compound & space group & case & method & remark & result \\
\hline
amorphous In-Ga-Zn-O (In:Ga:Zn = 1:1:2) & - & O atom (neighbours Zn at 1.99 Å (which has 5 O), In at 2.15 Å (6 O), In at 2.16 Å (5 O); 3.19 Å from the defect) at an O vacancy holding one H (charge 0; as H on metal; the missing O was bonded to 1 In, 1 Ga and 2 Zn; nearest metals In at 2.0 Å, In at 2.0 Å, Zn at 2.1 Å, Ga at 2.6 Å and Zn at 3.3 Å) & r2SCAN meta-GGA & a learned potential made the glass; it may ionize in a larger cell; this form is never the stable one in HSE06 & s contribution to the local spin moment in the PAW sphere 0.005 electrons; p spin population ρ$_{p}$ inside the atom's PAW sphere 0.035 electrons \\
ionization equilibrium [FeCl(H$_{2}$O)$_{5}$]⁺ ⇌ H⁺ + [FeCl(OH)(H$_{2}$O)$_{4}$] in aqueous media & - & - & LC-ωPBE-D3(BJ)/SMD//B3LYP-D4 with no outer waters and a literature proton hydration energy & the same calculation in ωB97M-V/SMD missed its lab check; the method's mean absolute error on like measurements is 4.1 log units & pKa (25 °C) 11.9 \\
gaseous SF3 & - & name: sulfur trifluoride & ωB97M-V//ωB97X-D3(BJ) & not checked against measurements & IP_vert 11.16 eV; vertical electron affinity 2.13 eV; vertical detachment energy (VDE) of the anion 3.46 eV \\
amorphous InGaZnO4 with 6.9 OH per nm² & - & surface Ga atom (bonded to 4 O; 4.6 Å below the adsorbate-free surface's top heavy atom) beside the adsorbed product of the step O-H* + O-Mg(C5H5)* → (O)2Mg* + CpH (earlier: MgCp2 binds at O-H and loses Cp as CpH), coverage 0.86 per nm² & HSE06 ΔSCF on r²SCAN+rVV10 geometries & its lab check passed, but had no case like this; one small patch, and a learned potential made the glass; the surface is metastable, as it has a lower form; its calibration, in a metal, may not carry over; the product may have lower forms & Ga 2p3/2 BE (vs. E$_{vac}$ of the adsorbate-free surface, one-point calibration to experiment) 1121.94 eV \\
TiN(100) (clean surface) & - & tetrakis(dimethylamido)hafnium adsorbed on a full inhibitor layer of acetylacetone (enol) (bound by Hacac → C5H7O2* + ½ H2; 3.4 per nm²), 1.78 nm² cell & rev-vdW-DF2//r²SCAN+rVV10 & not checked against measurements; its electronic state is in doubt & adsorption energy for molecular (undissociated) adsorption, negative if favourable -0.60 eV \\
NiAl & Pm-3m & Ar trapped at a vacancy of Ni & r²SCAN+rVV10 on rescaled r²SCAN geometries & not checked against measurements; the small cell strains the interstitial, raising its energy & common logarithm of the vacancy content per matrix atom that puts half of the Ar in Ar–vacancy complexes at 100 °C -59.4; common logarithm of the vacancy content per matrix atom that puts half of the Ar in Ar–vacancy complexes at 400 °C -32.8; common logarithm of the vacancy content per matrix atom that puts half of the Ar in Ar–vacancy complexes at 800 °C -20.5 \\
the transition state of the gas-phase protolysis Pt(MeCp)(CH3)3 + HI → Pt(MeCp)(CH3)2I + CH4 & - & singlet path, step 1 of 2 & ωB97X-D3(BJ) & - & H-C internuclear distance for the bond formed in going from reactants to products 1.40 angstrom; H-C Mayer bond order (bond formed by the reaction) 0.39 \\
monoclinic HfO$_{2}$ & P2$_{1}$/c & Hf vacancy defect (Vac$_\text{Hf}$), net spin 0 μB at charge 0 and 1 μB at charge -1 & HISS + one-dimensional multiphonon theory with HSE06 coupling & a lower electronic state was found; the carrier changes its orbital on the way; one vibration describes it poorly; the host also self-traps holes; other routes probably dominate; such values missed their lab check badly, and real capture can be far faster & direct non-radiative multiphonon capture cross-section for holes at room temperature, defect initially in charge state -1 3.8e-15 cm² \\
inward diffusion of N at the Si-terminated MnP-type RhSi(011) surface & - & axes b < a < c, 1.3 N atoms/nm², from its most stable site on the surface to that up to 2.15 Å deep & RPBE on rescaled rev-vdW-DF2 geometries & not checked against measurements & overall barrier height excluding zero-point energy 1.72 eV \\
As-site-doped InAs (F-43m) with 2.8×10²⁰ Ge atoms per cm³ (1.56% of that sublattice) & - & periodic array of neutral dopants, at the undoped r2SCAN+rVV10 lattice, no spin-orbit coupling & LAK on r²SCAN geometries & not checked against measurements & hole Fermi energy measured down from the top of the valence band 0.104 eV; depth of the Fermi level below the CBM 0.651 eV \\
slab model of the orthorhombic Pca21 ZrO$_{2}$ (111) surface (free-standing, 5 cation layers) & - & polar axis c, with 3 HCl taken up on each face per 46 Å² cell & r²SCAN on r²SCAN+rVV10 geometries & not checked against measurements; includes the effect of the field from its faces' net charge; it may have no barrier to the lower form; only metastable & surface excess energy per unit area relative to the parent crystal and gaseous HCl at 0 K, averaged over both sides -0.043 J/m2; E − E$_{ref}$ (ref.: bulk monoclinic P21/c with isolated HCl at 0 K) 37.6 meV per cation; adsorption energy per HCl relative to the bare film (negative if favorable) -1.325 eV \\
amorphous Al$_{2}$O$_{3}$ with an amorphous ZrO$_{2}$ overlayer & - & Al atom (bonded to 4 O at 1.81 to 1.97 Å; 1.6 Å from the defect's centre; 2.0 Å into the amorphous Al2O3 from the interface) at an O vacancy (charge 0; 0.3 Å into the amorphous Al2O3 from the interface) in a stack & r²SCAN ΔSCF on HSE06 geometries & atoms' shifts narrowly missed their lab check; one small model of the interface; the frozen core made Al's shifts 12% off in test molecules & Al 2p chemical shift from the average binding energy in the bulk-like region of the amorphous Al$_{2}$O$_{3}$ in the absence of the defect -0.61 eV \\
a-TiO$_{2}$ slab with 4.1 surface OH per nm² & - & reaction Hacac → acac* + H* (by O-H scission; Hacac = acetylacetone (enol)), 1.46 nm² cell, gas at 10 Pa & transition-state theory on rev-vdW-DF2//r²SCAN+rVV10 & this method missed its lab check on sticking probabilities; no saddle was found; one patch of a glass that a learned potential made; the product can fall back, so it assumes a further step that takes 1 s & log₁₀ of the net reaction rate per surface site (s⁻¹) at 150 °C, side reactions ignored -2.9; log₁₀ of the net reaction rate per surface site (s⁻¹) at 250 °C, side reactions ignored -5.1; log₁₀ of the net reaction rate per surface site (s⁻¹) at 350 °C, side reactions ignored -6.6; log₁₀ of the net reaction rate per surface site (s⁻¹) at 450 °C, side reactions ignored -7.7 \\
the gas-phase reaction Mg(acac)2(OH2) → Mg(acac)2 + H2O & - & acac: acetylacetonato & a collision-limit estimate on PBE0-D3(BJ) & not checked against measurements & log10 k$_{∞}$ (s⁻¹), upper bound, 200 °C 12.0; log10 k$_{∞}$ (s⁻¹), upper bound, 300 °C 12.7 \\
beta-Ga2O3 & C2/m & interstitial C, in its lowest form at each charge & HSE06 hybrid DFT & not checked against measurements & V$_{rel}$ (q = +2, E$_{F}$ = VBM) 11.8 Å3; relaxation volume in charge state +2 with the Fermi level at the conduction band minimum 26.6 Å3; formation energy shift per percent of tensile biaxial (001) strain, q = +2, at E$_{F}$ = E$_{V}$ 5 meV/%; strain sensitivity of the charged-state formation energy at the VBM, q = +2, uniaxial tensile stress along [100], signed per unit tensile strain 71 meV/% \\
SiHCl$_{3}$ adsorbed on silicon (100)-(2×1) terminated with one F per dimer atom & - & coverage 0.85 per nm², reacted: split into SiHFCl2 (with F from the surface, unbound) and Cl (on Si), 1 Si-Cl bond opened & HSE06-D3//r²SCAN+rVV10 & not checked against measurements; other products may be lower & reactive adsorption energy relative to the gas-phase molecule (negative = exothermic) -0.77 eV \\